Computed values

We ran r2SCAN molecular dynamics on one impact of a neutral 25 eV Ar atom on hydroxylated monoclinic HfO2(-111), with 2.3 terminal OH and 2.3 bridging OH per nm² (incident along the normal, on a line that passes 0.89 Å from O 1.8 Å below the top and 1.97 Å from O 1.3 Å below the top, slab at 0 K, depths below the host's highest atom, negative above it) (remark: the total energy wasn't well conserved; one trajectory, not a mean) and found that its lattice kinetic energy of the slab at time 37.8 fs is 9.22 eV, its lattice kinetic energy of the slab at time 52.5 fs is 8.19 eV, its lattice kinetic energy of the slab at time 94.5 fs is 8.82 eV, its lattice kinetic energy of the slab at time 111 fs is 7.98 eV, its lattice kinetic energy of the slab at time 127.5 fs is 7.03 eV and its lattice kinetic energy of the slab at time 160.5 fs is 8.69 eV.
We ran r2SCAN molecular dynamics on one impact of a neutral 15 eV Ar atom on unsupported monolayer h-BN (incident along the normal, aimed at a point 0.1 Å from the middle of the widest gap between the top atoms, on a line that passes 1.35 Å from N at the top and 1.38 Å from B at the top, slab at 0 K, depths below the host's highest atom, negative above it) (remark: one trajectory, not a mean) and found that its lattice kinetic energy of the slab at time 1.3 fs is 0.00 eV, its lattice kinetic energy of the slab at time 8.9 fs is 0.00 eV, its lattice kinetic energy of the slab at time 16.6 fs is 0.07 eV, its lattice kinetic energy of the slab at time 26.7 fs is 2.13 eV, its lattice kinetic energy of the slab at time 62.9 fs is 6.15 eV and its lattice kinetic energy of the slab at time 87.6 fs is 8.40 eV.
When one impact of a neutral 25 eV Kr atom on O/Mo(110) (2×1), θ = 0.5 ML, threefold-hollow adsorption (incident along the normal, aimed at a point 0.1 Å from the highest Mo atom, on a line that passes 1.77 Å from O 1.1 Å above the top and 1.78 Å from O 1.1 Å above the top, slab at 0 K, depths below the host's highest atom, negative above it) is calculated with r2SCAN molecular dynamics (remark: one trajectory, not a mean), the lattice kinetic energy of the slab at time 249.2 fs is 11.38 eV and the lattice kinetic energy of the slab at time 375.2 fs is 5.57 eV.
When one impact of a neutral 50 eV Ar atom on (101) surface of α-cristobalite SiO2 with a single-silanol density of 4.9 per nm² (incident along the normal, on a line that passes 0.60 Å from H 0.1 Å above the top and 1.31 Å from O 0.3 Å below the top, slab at 0 K, depths below the host's highest atom, negative above it) is calculated with r2SCAN molecular dynamics (remark: the total energy wasn't well conserved; one trajectory, not a mean), the lattice kinetic energy of the slab at time 0.8 fs is 0.00 eV, the lattice kinetic energy of the slab at time 5 fs is 0.00 eV, the lattice kinetic energy of the slab at time 9.2 fs is 0.02 eV, the lattice kinetic energy of the slab at time 13.4 fs is 0.94 eV, the lattice kinetic energy of the slab at time 18.4 fs is 5.60 eV and the lattice kinetic energy of the slab at time 23.6 fs is 11.50 eV.
When one impact of a neutral 25 eV Ar atom on TiN(111), with a full layer of NH in the places of the next N (incident along the normal, on a line that passes 1.44 Å from H 1.0 Å above the top and 1.54 Å from H 1.0 Å above the top, slab at 0 K, depths below the host's highest atom, negative above it) is calculated with r2SCAN molecular dynamics (remark: one trajectory, not a mean), the lattice kinetic energy of the slab at time 1.2 fs is 0.00 eV, the lattice kinetic energy of the slab at time 7.1 fs is 0.00 eV, the lattice kinetic energy of the slab at time 13 fs is 0.02 eV, the lattice kinetic energy of the slab at time 19 fs is 0.47 eV, the lattice kinetic energy of the slab at time 26.6 fs is 2.29 eV and the lattice kinetic energy of the slab at time 36.8 fs is 4.86 eV.
We ran r2SCAN molecular dynamics on one impact of a neutral 5 eV H atom on bare p(2×2)-reconstructed Si0.5Ge0.5(100) surface with buckled dimers (incident along the normal, aimed at a point 0.1 Å from the highest Si atom, on a line that passes 0.10 Å from Si 0.9 Å below the top and 1.97 Å from Ge 3.1 Å below the top, slab at 0 K, depths below the host's highest atom, negative above it) (remark: one trajectory, not a mean) and found that its lattice kinetic energy of the slab at time 0.3 fs is 0.00 eV, its lattice kinetic energy of the slab at time 2.3 fs is 0.00 eV, its lattice kinetic energy of the slab at time 4.2 fs is 0.01 eV, its lattice kinetic energy of the slab at time 6 fs is 0.00 eV, its lattice kinetic energy of the slab at time 6.9 fs is 0.08 eV and its lattice kinetic energy of the slab at time 9.1 fs is 0.59 eV.
We ran r2SCAN molecular dynamics on one impact of a neutral 50 eV Ar atom on p(2×2)-reconstructed Si(100) (initially bare, buckled dimers) after an uptake of 13.5 F atoms nm⁻² (incident along the normal, aimed at a point 0.1 Å from the highest Si atom, on a line that passes 1.30 Å from F 0.8 Å above the top and 1.50 Å from F 0.6 Å above the top, slab at 0 K, depths below the host's highest atom, negative above it) (remark: one trajectory, not a mean) and found that its lattice kinetic energy of the slab at time 0.8 fs is 0.00 eV, its lattice kinetic energy of the slab at time 5 fs is 0.00 eV, its lattice kinetic energy of the slab at time 9.2 fs is 0.03 eV, its lattice kinetic energy of the slab at time 13.6 fs is 0.92 eV, its lattice kinetic energy of the slab at time 19 fs is 14.65 eV and its lattice kinetic energy of the slab at time 20.2 fs is 21.79 eV.